Simulation summary

PBEsol gives Hf3P2S2 in Cmmm a mass per unit volume of 8.26 g/cm3, a decomposition energy (negative if stable) of 45 meV atom⁻¹ and a DOS at E_F of 0.36 per eV per atom.

r2SCAN+rVV10 predicts that CsAg2I3 in Pnma has a mass per unit volume of 5.24 g/cm3, a decomposition energy (negative if stable) of -9 meV atom⁻¹ and an energy of cohesion of 2.70 eV/atom.

r2SCAN+rVV10 predicts that BiMg2Te2 in P-3m1 has a mass per unit volume of 5.03 g/cm3, a decomposition energy (negative if stable) of 86 meV atom⁻¹ and an energy of cohesion of 2.96 eV/atom.

r2SCAN+rVV10 predicts that RbSiF5 in P-3m1 has a mass per unit volume of 3.13 g/cm3, a decomposition energy (negative if stable) of 14 meV atom⁻¹ and an energy of cohesion of 4.87 eV/atom.

r2SCAN gives Ta3Be2Si in Pnma a mass per unit volume of 11.95 g/cm3, a decomposition energy (negative if stable) of 16 meV atom⁻¹, an energy of cohesion of 6.51 eV/atom and a DOS at E_F of 0.35 per eV per atom.

r2SCAN+rVV10 gives 3R-tantalum(IV) sulfide in R3m a mass per unit volume of 6.90 g/cm3, a decomposition energy (negative if stable) of -11 meV atom⁻¹ and a DOS at E_F of 0.59 per eV per atom. As measured, TaS2 (hexagonal) has a density of 6.86 g/cm³ (298 K).

r2SCAN predicts that SrLa12Sn2TcO24 in R-3 has a mass per unit volume of 5.92 g/cm3, a decomposition energy (negative if stable) of 102 meV atom⁻¹ and an energy of cohesion of 6.45 eV/atom.

r2SCAN+rVV10 predicts that Mo2N3 in P-3m1 has a mass per unit volume of 8.08 g/cm3, a decomposition energy (negative if stable) of 149 meV atom⁻¹, an energy of cohesion of 5.70 eV/atom and a DOS at E_F of 0.29 per eV per atom.

r2SCAN gives Cd5Fe6O14 in Cmc21 a mass per unit volume of 5.52 g/cm3, a decomposition energy (negative if stable) of 85 meV atom⁻¹ and an energy of cohesion of 4.35 eV/atom.

PBEsol predicts that AgAsS2 in P-1 has a mass per unit volume of 4.74 g/cm3 and a decomposition energy (negative if stable) of 31 meV atom⁻¹. Measurements on AgAsS2 (smithite, C2/c) find a density of 4.88 g/cm³.

HSE06 gives GaCr3O6 in I41/amd a mass per unit volume of 5.04 g/cm3 and a decomposition energy (negative if stable) of 33 meV atom⁻¹.

r2SCAN predicts that TlNbO4 in P2/c has a mass per unit volume of 7.79 g/cm3, a decomposition energy (negative if stable) of -28 meV atom⁻¹ and an energy of cohesion of 5.35 eV/atom.

r2SCAN+rVV10 predicts that CsSi9P3 in Pmmn has a mass per unit volume of 2.74 g/cm3, a decomposition energy (negative if stable) of 15 meV atom⁻¹ and an energy of cohesion of 4.42 eV/atom.

r2SCAN predicts that Co3Rh2Pd4 in I4/mmm has a mass per unit volume of 10.99 g/cm3, a decomposition energy (negative if stable) of 19 meV atom⁻¹, an energy of cohesion of 4.61 eV/atom and a DOS at E_F of 0.75 per eV per atom.

r2SCAN+rVV10 gives NaMg2GaTe4 in Pc a mass per unit volume of 4.01 g/cm3, a decomposition energy (negative if stable) of 44 meV atom⁻¹ and an energy of cohesion of 3.05 eV/atom.

r2SCAN gives NaBaAgSiO4 in P-42c a mass per unit volume of 5.21 g/cm3 and an energy of cohesion of 5.09 eV/atom.

r2SCAN+rVV10 gives Rb2Bi2Hf3S10 in P42/m a mass per unit volume of 4.72 g/cm3, a decomposition energy (negative if stable) of 111 meV atom⁻¹ and an energy of cohesion of 4.67 eV/atom.

r2SCAN predicts that Ca2Hg3CdO6 in C2/m has a mass per unit volume of 7.27 g/cm3, a decomposition energy (negative if stable) of 3 meV atom⁻¹ and an energy of cohesion of 3.53 eV/atom.

PBEsol gives Ni2Ir3Zn3 in P4/mmm a mass per unit volume of 14.57 g/cm3, a decomposition energy (negative if stable) of 14 meV atom⁻¹ and a DOS at E_F of 0.43 per eV per atom.

r2SCAN predicts that TaVC in P3m1 has a mass per unit volume of 10.92 g/cm3, a decomposition energy (negative if stable) of 58 meV atom⁻¹, an energy of cohesion of 7.32 eV/atom and a DOS at E_F of 0.30 per eV per atom.

r2SCAN+rVV10 predicts that caesium sulphide in R-3m has a mass per unit volume of 2.93 g/cm3, a decomposition energy (negative if stable) of 180 meV atom⁻¹ and an energy of cohesion of 2.64 eV/atom. Experimentally, Cs2S (Pnma) has a density of 4.15 g/cm³ (pycnometric) and a cohesive energy of 188.6 kcal/mol (experimental atomization energy per formula unit).

r2SCAN+rVV10 gives CuHg2AlSe4 in I-4 a mass per unit volume of 6.75 g/cm3, a decomposition energy (negative if stable) of 7 meV atom⁻¹ and an energy of cohesion of 3.01 eV/atom.

optB86b-vdW gives InAsS in P3m1 a mass per unit volume of 4.81 g/cm3 and a decomposition energy (negative if stable) of 50 meV atom⁻¹.

r2SCAN predicts that CaTi4Sn3O12 in Pmmn has a mass per unit volume of 4.76 g/cm3, a decomposition energy (negative if stable) of 78 meV atom⁻¹ and an energy of cohesion of 5.94 eV/atom.

r2SCAN predicts that KMg2V4Si8O24 in P2 has a mass per unit volume of 3.12 g/cm3, a decomposition energy (negative if stable) of 19 meV atom⁻¹, an energy of cohesion of 6.17 eV/atom and a DOS at E_F of 0.14 per eV per atom.

r2SCAN predicts that ZnBeTe2 in Pna21 has a mass per unit volume of 5.37 g/cm3, a decomposition energy (negative if stable) of 11 meV atom⁻¹ and an energy of cohesion of 2.95 eV/atom.

r2SCAN predicts that NiV4S8 in C2/m has a mass per unit volume of 3.91 g/cm3, a decomposition energy (negative if stable) of 22 meV atom⁻¹ and an energy of cohesion of 4.64 eV/atom.

vdW-DF3-opt2 predicts that TiNb2S6 in P-3m1 has a mass per unit volume of 4.23 g/cm3, a decomposition energy (negative if stable) of 10 meV atom⁻¹ and a DOS at E_F of 0.65 per eV per atom.

r2SCAN gives Zr2SiTeSe in P4/nmm a mass per unit volume of 6.43 g/cm3, a decomposition energy (negative if stable) of 53 meV atom⁻¹, an energy of cohesion of 5.30 eV/atom and a DOS at E_F of 0.47 per eV per atom.

r2SCAN+rVV10 predicts that TaNb3Pt4In3Ga in I222 has a mass per unit volume of 11.73 g/cm3, a decomposition energy (negative if stable) of 55 meV atom⁻¹ and an energy of cohesion of 5.90 eV/atom.

r2SCAN+rVV10 gives K12(AsO5)(AsO4)3 in P1 a mass per unit volume of 3.03 g/cm3, a decomposition energy (negative if stable) of 37 meV atom⁻¹ and an energy of cohesion of 4.01 eV/atom.

r2SCAN predicts that CuMg4O5 in Pnnm has a mass per unit volume of 4.26 g/cm3, a decomposition energy (negative if stable) of 37 meV atom⁻¹ and an energy of cohesion of 4.99 eV/atom.